LAK on r²SCAN geometries run on amorphous InGaZnO4 quenched at 3 K/ps, O atom (bonded to 2 In and 1 Ga; 3.77 Å from the defect) at interstitial H (charge -1; as H on metal; nearest metals Zn at 1.8 Å, In at 2.0 Å, Zn at 2.1 Å, Ga at 3.1 Å and Ga at 3.4 Å) (remark: such values missed their lab check; a learned potential made the glass; usually not the lowest form at this charge; includes a lasting rearrangement of the glass) finished: ¹⁷O quadrupole coupling C_Q (eQV_zz/h) = 5.04 MHz
r2SCAN run on a-InGaO (In:Ga = 1:2), O atom (bonded to 3 Ga; 3.46 Å from the defect) at interstitial H (charge -1; as H on metal; nearest metals In at 1.8 Å, Ga at 2.1 Å, Ga at 3.1 Å, Ga at 3.4 Å and Ga at 3.7 Å) (remark: such values missed their lab check; a learned potential made the glass; usually not the lowest form at this charge) finished: ¹⁷O quadrupole coupling C_Q (eQV_zz/h) = 4.93 MHz, EFG asymmetry parameter η = 0.54
HSE06 on r²SCAN geometries run on In-Ga-Zn oxide (amorphous, 1:1:4 metal atomic ratio), O atom (bonded to 1 In, 1 Ga and 1 Zn; 3.26 Å from the defect) at interstitial H (charge -1; as a hydroxyl; nearest metals Zn at 2.3 Å, In at 2.6 Å, Ga at 2.7 Å, In at 2.8 Å and Ga at 2.8 Å) (remark: such values missed their lab check; a learned potential made the glass; it may ionize in a larger cell; metals trap two of the electrons, and in HSE06 such forms are almost never as stable as charge +1) finished: ¹⁷O quadrupole coupling C_Q (eQV_zz/h) = 4.63 MHz
r2SCAN run on In-Ga-Zn oxide (amorphous, 2:1:2 metal atomic ratio), O atom (bonded to 2 In and 1 Zn; to 3 In and 1 Zn without the defect; 3.14 Å from the defect) at interstitial H (charge -1; as H on metal; nearest metals Zn at 1.6 Å, In at 2.1 Å, Zn at 2.5 Å, Ga at 2.5 Å and Zn at 3.2 Å) (remark: such values missed their lab check; a learned potential made the glass; usually not the lowest form at this charge; includes a lasting rearrangement of the glass) finished: ¹⁷O quadrupole coupling C_Q (eQV_zz/h) = 4.41 MHz, EFG asymmetry parameter η = 0.75
r2SCAN run on In-Ga-Zn oxide (amorphous, 4:2:3 metal atomic ratio), O atom (bonded to 3 In and 1 Zn at 2.00 to 2.29 Å), defect-free, quenched sample 1 (remark: such values missed their lab check; a learned potential made the glass) finished: ¹⁷O quadrupole coupling C_Q (eQV_zz/h) = -2.05 MHz, EFG asymmetry parameter η = 0.52
HSE06 on r²SCAN geometries run on In-Ga-Zn oxide (amorphous, 2:1:1 metal atomic ratio), O atom (bonded to 2 In, 1 Ga and 1 Zn; 2.41 Å from the defect) at an O vacancy (charge +2; the missing O was bonded to 1 In, 1 Ga and 1 Zn; nearest metals Ga at 2.1 Å, Zn at 2.1 Å, In at 2.3 Å, In at 3.7 Å and In at 3.8 Å) (remark: such values missed their lab check; a learned potential made the glass) finished: ¹⁷O quadrupole coupling C_Q (eQV_zz/h) = -3.48 MHz
r2SCAN run on In-Ga-Zn oxide (amorphous, 2:1:3 metal atomic ratio), O atom (bonded to 3 In and 1 Zn; 2.79 Å from the defect) at an O vacancy holding two H (charge 0; as two H on metals; the missing O was bonded to 1 In and 2 Zn; nearest metals Zn at 2.2 Å, In at 2.2 Å, Zn at 2.4 Å, In at 2.9 Å and Zn at 3.2 Å) (remark: such values missed their lab check; a learned potential made the glass) finished: ¹⁷O quadrupole coupling C_Q (eQV_zz/h) = 3.04 MHz, EFG asymmetry parameter η = 0.38
HSE06 on r²SCAN geometries run on a-InZnO (In:Zn = 1:1), O atom (neighbours Zn at 1.94 Å (which has 4 O), In at 2.05 Å (5 O), Zn at 2.16 Å (4 O), In at 2.23 Å (6 O); 2.89 Å from the defect) at an O vacancy holding one H (charge +1; as H on metal; the missing O was bonded to 1 In and 3 Zn; nearest metals Zn at 1.9 Å, Zn at 2.0 Å, Zn at 2.2 Å, In at 2.4 Å and Zn at 3.0 Å) (remark: such values missed their lab check; a learned potential made the glass) finished: ¹⁷O quadrupole coupling C_Q (eQV_zz/h) = -3.90 MHz, EFG asymmetry parameter η = 0.79